Computed values

Q: What does DFT-r2SCAN give for a cubic MnPd12Bi3(1 1 0) slab in #229?
A: The work function Φ is 4.3 eV.

Q: What does DFT-PBEsol give for a monoclinic CuGe2As3(0 1 0) slab in #9?
A: The work function Φ is 4.7 eV.

Q: What does r2SCAN+D4 give for a rhombohedral La2Ge2Se(01-15) slab in #166?
A: The work function Φ is 3.1 eV.

Q: What does DFT-r2SCAN give for the (112) surface of YAgSb2 in P4/nmm?
A: The work function Φ is 4.5 eV.

Q: What does DFT-r2SCAN give for a hexagonal LuTiB4(10-12) slab in #191?
A: The work function Φ is 3.8 eV.

Task: estimate the DFT-r2SCAN result for a hexagonal Nb2VCo3(11-22) slab in #194.
Answer: work function Φ 4.3 eV

Task: estimate the DFT-r2SCAN result for a tetragonal TiGaAl2(1 1 1) slab in #123.
Answer: work function Φ 4.4 eV

Q: What does DFT-r2SCAN give for a hexagonal Ti3Rh2In3(10-10) slab in #189?
A: The work function Φ is 4.3 eV.

Q: What does DFT-r2SCAN give for an orthorhombic BaAu3Cd2(1 0 1) slab in #62?
A: The work function Φ is 3.0 eV.

Q: What does r2SCAN+rVV10 give for a tetragonal Ta4W(1 2 1) slab in #87?
A: The work function Φ is 4.9 eV.

Q: What does r2SCAN+rVV10 give for the (001) surface of RbIrSi in P4/nmm?
A: The work function Φ is 1.9 eV.

Q: What does DFT-r2SCAN give for the (301) surface of CuAl2-type Ta2Ni in I4/mcm (no spin)?
A: The work function Φ is 4.0 eV.

Q: What does r2SCAN+rVV10 give for a hexagonal RbIn2As2(11-22) slab in #194?
A: The work function Φ is 3.0 eV.

Q: What does DFT-r2SCAN give for a trigonal Au2ZnAl2(0001) slab in #164?
A: The work function Φ is 4.3 eV.

Task: estimate the DFT-r2SCAN result for the (001) surface of Ni2Rh in Immm.
Answer: work function Φ 4.5 eV

Q: What does DFT-r2SCAN give for an orthorhombic Y5As4S(1 0 5) slab in #71?
A: The work function Φ is 3.3 eV.

Task: estimate the r2SCAN+rVV10 result for a monoclinic Na4Sn2Bi5(1 0 -1) slab in #10.
Answer: work function Φ 3.7 eV

Task: estimate the r2SCAN+rVV10 result for the (11-2) surface of Ca4In3Ge4 in C2/m.
Answer: work function Φ 3.7 eV

Q: What does DFT-r2SCAN give for an orthorhombic NiPt2(0 1 3) slab in #62?
A: The work function Φ is 5.2 eV.

Q: What does DFT-r2SCAN give for the (105) surface of Zr2Ni in I4/mmm?
A: The work function Φ is 3.5 eV.

Q: What does DFT-r2SCAN give for an orthorhombic NdCoAl4(1 0 1) slab in #51 (no spin)?
A: The work function Φ is 3.6 eV.

Q: What does DFT-r2SCAN give for the (101) surface of Hf3P in P42/n?
A: The work function Φ is 3.7 eV.

Q: What does DFT-r2SCAN give for a tetragonal Ag6ZnIn2(2 1 1) slab in #136?
A: The work function Φ is 4.2 eV.

When Pd (Fm-3m) is measured, the work function is 4.97 eV (after 1000 h outgassing at 900 K, photoelectric).
Task: estimate the DFT-PBEsol result for the (331) surface of Pd in Fm-3m.
Answer: work function Φ 5.0 eV